First-principles data

1. RuCoRh (I4mm): DFT (PBEsol) mean atomic volume 12.3 Å^3/atom
2. GaAlPAs (P3m1), -0.5% biaxial strain in the (0001) plane: HSE06@PBE computed minimum direct band gap 2.059 eV
3. Ti₄TeO₃ (P6̄m2): SevenNet-0 (machine-learned potential) min. optical phonon freq. at Γ (imag. as negative) 55.44 cm-1
4. In4AlAs5 (R3m): DFT (PBEsol) (remark: doubtful: it includes the strain energy of another functional's geometry) formation energy per atom -0.22 eV atom⁻¹
5. W2Mo2STe7 (Pm), +2% uniaxial strain along [100], other dimensions held: r2SCAN meta-GGA computed band gap 0.66 eV
6. LiAgSe (F-43m): PBE+D3(BJ) bulk elastic modulus 54 GPa
7. beta-yttrium disilicate (C2/m): GLLB-SC computed minimum direct band gap 8.894 eV
8. Cs₂LiVS₄ (Fddd): DFT-LDA effective mass of electrons 1.32 mₑ